First-principles data

[Boltzmann transport at a constant relaxation time (r²SCAN's bands fitted to HSE06's, with spin-orbit coupling)] alpha-HgS: ratio of the best axis's peak power factor with electrons at 600 K to the worst axis's at that doping = 1.5, ratio of the best axis's peak power factor with holes at 600 K to the worst axis's at that doping = 2.8, complexity factor with 10²¹ holes per cm³ at 600 K = 1.9
[G₀W₀@r²SCAN] InMg₂N₄Sb in Pmn2₁, #31, start: r²SCAN: least direct gap by G0W0 from r2SCAN = 2.52 eV, excess of the least direct gap over the band gap by G0W0 from r2SCAN = 0.00 eV